DD-PBE0 + transition-state theory with r2SCAN prefactors run on interstitial H in amorphous InGaZnO4, 168-atom sample no. 7 (remark: a learned potential made the glass; the activation energy is too high, to judge by measurements) finished: log10 of the defect's diffusivity in cm²/s (charge +1, at 100 °C) = -16.2, log10 of the defect's diffusivity in cm²/s (charge +1, at 200 °C) = -13.3, log10 of the defect's diffusivity in cm²/s (charge +1, at 300 °C) = -11.3, log10 of the defect's diffusivity in cm²/s (charge +1, at 400 °C) = -10.0